Calculated properties

Within DFT (r2SCAN), the Yb2Ge (001) surface (Pnma) (Yb-terminated, with Ge beneath) is found to have a surface relaxation Δz of the outer Yb atoms (relative to the slab center, outward positive) of -0.15 Å.
O diffusion via vacancies in Pm3SmO6 (R-3) (ion charge: -2, path: the easiest) was studied in r2SCAN on a learned potential's paths, where its E_mig equals 0.95 eV.